compound, space group, theory, result
GaCa5Br5, "C2/m, monoclinic", r2SCAN+rVV10, "m*h,b 1.0 mₑ; hole effective mass mh* at 13° from the (100) normal 1.6 mₑ; hole mass 13° off the c-axis 2.3 mₑ"
MnCO7S, "P2_1/m, monoclinic", r2SCAN+U+rVV10, hole effective mass mh* at 2° from the (100) normal 4.2 mₑ; hole mass 2° off the c-axis 30 mₑ
Li2Mn(SO4)2·2H2O, "P2_1/c, monoclinic", r2SCAN+U+rVV10, hole effective mass at 2° from the a axis 20 mₑ
HfPdBaSe3, "Cmcm, orthorhombic", DFT-r2SCAN, "mh* along a 0.26 mₑ; c-axis hole mass mh,c 0.88 mₑ; m*h,b 49 mₑ"
PdF5, "C2/c, monoclinic", r2SCAN+rVV10, "hole effective mass at 10° from the a axis 5.3 mₑ; mh* (10° from c*) 7.5 mₑ; m*h,b 8.2 mₑ"
Ag2VO8P2, "P2_1/c, monoclinic", r2SCAN+U, hole mass 2° off the c-axis 2.9 mₑ; hole effective mass mh* at 2° from the (100) normal 27 mₑ
HgMg2Cs3F9, "P-3m1, trigonal", DFT-r2SCAN, "in-plane (ab) hole effective mass 5.2 mₑ; c-axis hole mass mh,c 14 mₑ"
C30H24Cl6N4O8Zn2, "P-1, triclinic", r2SCAN+rVV10, hole eff. mass (7° from [01−1]) 23 mₑ; hole effective mass at 11° from the a axis 47 mₑ
Ba2MgS2Br2, I4/mmm, r2SCAN+rVV10, in-plane (ab) hole effective mass 0.63 mₑ
silver zinc phosphate, "I-4, tetragonal", DFT-r2SCAN, "in-plane (ab) hole effective mass 5.3 mₑ; c-axis hole mass mh,c 5.7 mₑ"
EuCdB5O10, P21/c, DFT-r2SCAN, "mh* (17° from c*) 13 mₑ; m*h,b 18 mₑ; hole effective mass at 17° from the a axis 19 mₑ"
CoSr2LiN2, "P4_2/mnm, tetragonal", DFT-r2SCAN, "in-plane (ab) hole effective mass 5.7 mₑ; c-axis hole mass mh,c 20 mₑ"
Rb5N2I4, "P2/m, monoclinic", r2SCAN+rVV10, hole effective mass at 3° from the a axis 18 mₑ; mh* (3° from c*) 26 mₑ
KSbSeS, C2, r2SCAN+rVV10, "hole effective mass at 14° from the a axis 0.65 mₑ; m*h,b 0.82 mₑ; mh* (14° from c*) 2.0 mₑ"
C54 Al2Ru, -, DFT-r2SCAN, "mh* along a 0.13 mₑ; m*h,b 0.29 mₑ; c-axis hole mass mh,c 0.54 mₑ"
Hg2ReO5(OH), Cm, r2SCAN+rVV10, "hole mass 8° off the c-axis 1.7 mₑ; m*h,b 3.9 mₑ; hole effective mass mh* at 8° from the (100) normal 14 mₑ"
CdAgCs2F6, "I4/mmm, tetragonal", DFT-r2SCAN, "in-plane (ab) hole effective mass 1.6 mₑ; c-axis hole mass mh,c 1.0 mₑ"
ScRbP2S7, "C2, monoclinic", r2SCAN+rVV10, "hole eff. mass (7° from [10−1]) 1.3 mₑ; hole eff. mass (10° from [101]) 2.5 mₑ; m*h,b 5.1 mₑ"
NaRbCsF3, "P2_1/m, monoclinic", DFT-r2SCAN, "hole effective mass at 2° from the a axis 3.0 mₑ; m*h,b 7.1 mₑ; mh* (2° from c*) 34 mₑ"
TlICl2, P63/mmc, r2SCAN+rVV10, "in-plane (ab) hole effective mass 4.2 mₑ; c-axis hole mass mh,c 1.2 mₑ"
FrPdIO6, P312, DFT-r2SCAN, in-plane (ab) hole effective mass 4.7 mₑ
C14H18BrNOS, "P2_1, monoclinic", r2SCAN+rVV10, "m*h,b 2.9 mₑ"
Ga4CdBaO8, "Imm2, orthorhombic", DFT-r2SCAN, "mh* along a 1.1 mₑ; m*h,b 3.7 mₑ; c-axis hole mass mh,c 7.6 mₑ"
InMnLiBr4, "P2_1/m, monoclinic", r2SCAN+U+rVV10, "hole mass 4° off the c-axis 0.71 mₑ; m*h,b 4.5 mₑ; hole effective mass mh* at 4° from the (100) normal 5.4 mₑ"